With rev-vdW-DF2//r2SCAN+rVV10, we obtain for the reaction Mo(CO)6 → Mo(CO)5* + CO* at a full inhibitor layer of butanethiol (bound by BuSH → C4H9S* + ½ H2; 5.6 per nm²), less one molecule per cell, on clean TiN(100) (supercell area of 1.78 nm²) (remark: not checked against measurements; a structure isn't fully relaxed; from a constrained structure, not a true saddle; the reference layer relaxed to a lower form) an apparent barrier (transition state vs. separated reactants) of 2.55 eV, a transition-state energy relative to the adsorbed state of 2.86 eV and an inhibitor-induced shift in transition-state energy (inhibited minus uninhibited surface, each at its best site) of 3.12 eV.

With r2SCAN+rVV10, we obtain for the reaction [C7H18NO2Si]* + Ru(tmm)(CO)3 → [C7H18NO2Si]Ru(tmm)(CO)2* + CO (Ru(tmm)(CO)3 = tricarbonyl(trimethylenemethane)ruthenium) at a full inhibitor layer of (3-aminopropyl)triethoxysilane (bound by APTES + H* → SiC7H18NO2* + C2H6O; 0.7 per nm²) on methylated amorphous SiO2 as a model for SiOCH, with 2.8 Si–CH3 nm⁻² and 1.4 OH nm⁻² (supercell area of 1.45 nm²) (remark: not checked against measurements; an unconfirmed saddle; one patch of a glass that a learned potential made; the slab may have a lower form) an apparent barrier (transition state vs. separated reactants) of 1.18 eV and a transition-state energy relative to the adsorbed state of 1.84 eV.

Calculations on the reaction O-H* + Hf(OiPr)4 → O-Hf(OiPr)3* + iPrOH (Hf(OiPr)4 = tetraisopropoxohafnium) on amorphous Al2O3 with 7.2 OH per nm² (2.22 nm² cell) with r2SCAN+rVV10 (remark: this method missed its lab check on barriers; a lower path may exist; one patch of a glass that a learned potential made; the slab has a lower form) yield an apparent barrier (transition state vs. separated reactants) of -2.37 eV.

Calculations on the reaction HfCl4 → HfCl3* + Cl* at a full inhibitor layer of butanoic acid (bound by nPrCOOH → C4H7O2* + ½ H2; 6.1 per nm²), less one molecule per cell, on bare (111) face of copper (supercell area of 1.48 nm²) with rev-vdW-DF2//r2SCAN+rVV10 (remark: not checked against measurements; the inhibitors move aside, over an unknown barrier; the top may be a constrained point on the way into the layer) yield an apparent barrier (transition state vs. separated reactants) of 0.62 eV and an inhibitor-induced shift in transition-state energy (inhibited minus uninhibited surface, each at its best site) of 1.26 eV.

With r2SCAN+rVV10, we obtain for the reaction [C8H17S]* + Mo(CO)6 → [C8H17S]Mo(CO)5* + CO at a full inhibitor layer of 1-octanethiol (bound by OctSH → C8H17S* + ½ H2; 6.1 per nm²) on bare (110) face of tungsten (supercell area of 1.48 nm²) (remark: not checked against measurements; from a constrained structure, not a true saddle) an apparent barrier (transition state vs. separated reactants) of 3.82 eV and a transition-state energy relative to the adsorbed state of 4.12 eV.

Calculations on the reaction C4H11O3Si* + H2O → Si(nBu)(OH)3 + OH* at a full inhibitor layer of butyltrihydroxysilane (bound by Si(nBu)(OH)3 → SiC4H11O3* + ½ H2; 5.1 per nm²) on bare (0001) face of ruthenium (supercell area of 1.57 nm²) with r2SCAN+rVV10 (remark: this method missed its lab check on layers' densities and losses; a lower path may exist) yield an apparent barrier (transition state vs. separated reactants) of 0.54 eV.

Calculations on the reaction Hf(NMe2)4 → HfC8H24N4(H)* (in which the surface's O-H bond parts, with what it took from the surface in brackets; Hf(NMe2)4 = tetrakis(dimethylamido)hafnium) at a full inhibitor layer of butyltrihydroxysilane (bound by Si(nBu)(OH)3 + OH* → SiC4H11O3* + H2O; 4.2 per nm²), less one molecule per cell, on amorphous HfO2 with 6.7 OH per nm² (1.19 nm² cell) with r2SCAN+rVV10 (remark: not checked against measurements; from a constrained structure, not a true saddle; one patch of a glass that a learned potential made; the reference layer relaxed to a lower form) yield an apparent barrier (transition state vs. separated reactants) of -0.84 eV and a transition-state energy relative to the adsorbed state of 0.14 eV.

Calculations on the reaction O-H* + HfCl4 → O-HfCl3* + HCl at a full inhibitor layer of (dimethylamino)trimethylsilane (bound by SiMe3(NMe2) + H* → SiC3H9* + C2H7N; 3.4 per nm²), less one molecule per cell, on OH- and H-passivated Si(100)-(2×1) with one of each on every dimer and the OH groups lined up on a single side of the row (supercell area of 1.18 nm²) with rev-vdW-DF2//r2SCAN+rVV10 (remark: not checked against measurements; from a constrained structure, not a true saddle) yield an apparent barrier (transition state vs. separated reactants) of 0.15 eV, a transition-state energy relative to the adsorbed state of 0.96 eV and an inhibitor-induced shift in transition-state energy (inhibited minus uninhibited surface, each at its best site) of 0.59 eV.